Within r2SCAN+rVV10, the reaction Si-H + HBr → Si-Br + H2 of one molecule with one Si-H bond in amorphous SiC:H dielectric whose H atomic fraction is 42% (represented by Si40C44H60) (at one 1.49 Å bond picked as typical, with the attacked Si bonded to 2 H and 2 C, and the leaving H to 1 Si, in the product) (remark: the glass is a bond-switching model) is found to have a Bader effective charge of the Si being attacked of 2.69 e and a Bader charge of the bromine from the molecule of -0.70 e.

Within r2SCAN+rVV10, the reaction Si-N + HCl → Si-Cl + H-N of one molecule with one Si-N bond in amorphous Si4O5N2 (at one 1.84 Å bond picked for a low product, with the attacked Si bonded to 3 O and 1 N, and the leaving N to 3 Si at angles of 110° and 142° to the bond, with the molecule beside it, before it reacts) (remark: a learned potential made the glass) is found to have a Bader effective charge of the Si being attacked of 3.17 e, a net atomic charge of the leaving N from Bader analysis of -2.24 e, a Bader charge of the chlorine from the molecule of -0.35 e and a Bader charge on the transferred H atom of 0.34 e.

Within r2SCAN+rVV10, the reaction Si-Si + H2 → Si-H + H-Si of one molecule with one Si-Si bond in silicon-rich amorphous SiN:H containing 13 at.% hydrogen (modeled as Si52N56H16) (at one 2.26 Å bond picked for a low transition state, with the attacked Si bonded to 3 N and 1 Si, and the leaving Si to 3 N and 1 Si at angles of 96°, 109° and 122° to the bond, before the molecule comes) (remark: the glass is a bond-switching model) is found to have a Bader effective charge of the Si being attacked of 2.72 e and a net atomic charge of the leaving Si from Bader analysis of 1.92 e.